First-principles data

Crystal; Symmetry; Case; Theory; Result
monoclinic Ge2SiN4; No. 11; under biaxial strain of +3% in the (001) plane; DFT-LDA; "lattice constant a 8.069 Å; lattice constant b 3.095 Å; lattice constant c 7.784 Å; density 4.566 g/cm³; mean distance to the nearest neighbour 1.784 Å; shortest distance from N to its first shell of neighbours 1.725 Å"
Al2SeS; -; sheet, -0.75% biaxial strain in its plane; PBE+D3; electron affinity 3.98 eV
tetragonal RbNaH2; No. 123; -; PBE+SOC; electron effective mass 0.46 electron masses
rhombohedral GaAlP2; No. 160; under biaxial strain of -3% in the (0001) plane; DFT (PBE); strain normal to the (0001) plane 1.106 %